First-principles data

monoclinic ordered Ge₀.₂₅Si₀.₇₅O₂ [C2, No. 5], (001) in-plane biaxial strain of +0.8% by DFT-PBEsol → calculated band-gap energy 4.75 eV
LiO4Br, sheet by PBE+D3(BJ) → calculated band-gap energy 3.20 eV
cubic CsSnBr₃, ε_[110] = +1%, uniaxial by HSE06@PBE → calculated band-gap energy 1.23 eV
ZrNCl, sheet, in-plane uniaxial ε = +1.5%, ⊥ shortest lattice translation by DFT-r2SCAN → calculated band-gap energy 2.21 eV
Ba2SrTi3O9 [P4mm] by DFT-HSE06 → calculated band-gap energy 3.23 eV
tetragonal Ca₂BiNbO₆ [I4/m, No. 87], cell parameters taken from Ca₂BiVO₆ by DFT-PBE → calculated band-gap energy 1.89 eV
orthorhombic Cd₂SeSO₈ [Amm2, No. 38] by HSE06@PBE → calculated band-gap energy 3.88 eV
PtNiGe [I-4m2] by DFT-r2SCAN → calculated band-gap energy 0.00 eV
orthorhombic Ti₃SiO₈ [Cmmm, No. 65], cell parameters taken from Sn₃SiO₈ by DFT-PBE → calculated band-gap energy 1.40 eV
Sn4SSeTe2 [Pm] by rev-vdW-DF2 → calculated band-gap energy 0.22 eV
BaPbTi2O6 [P4/mmm], on the lattice of BaPbHf2O6 by WC → calculated band-gap energy 1.56 eV
trigonal Sc₂Ge₂Te₅ [P3̄m1, No. 164] by revPBE → calculated band-gap energy 0.65 eV
orthorhombic HfMoNi [Imma, No. 74] by DFT-PBEsol → calculated band-gap energy 0.00 eV
trigonal HfSnS₄ [P3m1, No. 156], (0001) in-plane biaxial strain of -1% by PBE0 → calculated band-gap energy 2.64 eV
tetragonal LuKTe₂ [I4/mcm, No. 140] by vdW-DF-C09 → calculated band-gap energy 1.51 eV
orthorhombic CrGe₂S₃ [Immm, No. 71], ε_[001] = +1.2%, uniaxial by DFT-PBEsol → calculated band-gap energy 0.00 eV
Ni3Al2Sb2 [Cm], +1.2% shear strain between [001] and [010] by DFT-PBE → calculated band-gap energy 0.00 eV
VSSe, sheet, both in-plane lattice constants changed by +1% by DFT-HSE06 → calculated band-gap energy 0.80 eV
tetragonal La₂MnAlO₆ [P4/mmm, No. 123], at 8 gigapascals by DFT-HSE06 → calculated band-gap energy 0.00 eV
GeSi3 [P3m1] by DFT-HSE06 → calculated band-gap energy 0.99 eV
In3GaSe3S [P3m1], -3% biaxial strain in the (0001) plane by PBE+D3(BJ) → calculated band-gap energy 1.03 eV
Zr2TiSiO8 [I-4m2], -1% biaxial strain in the (001) plane by B3LYP → calculated band-gap energy 5.45 eV
NaLiSe [F-43m], -0.75% biaxial strain in the (001) plane by GW (G₀W₀@PBE) → calculated band-gap energy 4.11 eV
triclinic ordered Rb₀.₅K₀.₅AsF₆ [P1̄, No. 2], (001) in-plane biaxial strain of -1.6% by HSE06@PBE → calculated band-gap energy 7.81 eV
ordered WTe₁.₅S₀.₅, sheet, both in-plane lattice constants changed by +3% by DFT-HSE06 → calculated band-gap energy 1.44 eV
body-centered cubic Ti by r2SCAN+rVV10 → calculated band-gap energy 0.00 eV; vs measured: band gap 0 eV (β (bcc), metallic, no gap)
rhombohedral NaInCl₄ [R3̄m, No. 166] by revTPSS → calculated band-gap energy 2.06 eV
cubic K₃Sr [Pm3̄m, No. 221] by SCAN → calculated band-gap energy 0.00 eV
cubic K₃Bi [Fm3̄m, No. 225], at 2 gigapascals by HSE06+D3(BJ) → calculated band-gap energy 1.23 eV
Ge6TeSe5 [Cm], +2.4% uniaxial strain along [001] by HSE06@PBE (remark: doubtful: the k-points may have missed a band edge, or a crossing of bands) → calculated band-gap energy 0.72 eV
ε-In₂S₃, (0001) in-plane biaxial strain of +2.4% by DFT-r2SCAN → calculated band-gap energy 0.55 eV; vs measured: unstrained In2S3 (β, I41/amd): band gap 2.1 eV (indirect)
cubic TiSiO₄ [F4̄3m, No. 216] by DFT-PBEsol → calculated band-gap energy 4.00 eV